Crystal & Space group & Case & Method & Calculated width of the largest electronic gap close to E$_{F}$ [eV] & Calculated E$_{gap}$ (HOMO-LUMO) [eV] & experiment \\
\hline
Cd$_{2}$GeSiP$_{4}$ & #82 & Bi replacing Cd (site 2 of 2), 1 in 10 & r²SCAN+D3(BJ)-ATM & 0.760 & 0.000 & - \\
Zr$_{3}$N$_{4}$ & #166 & O replacing N (3-fold site), 1 in 28 & HSE06 & 1.907 & 0.000 & undoped Zr3N4 (phase not stated): band gap = 2.2 eV (approximate value) \\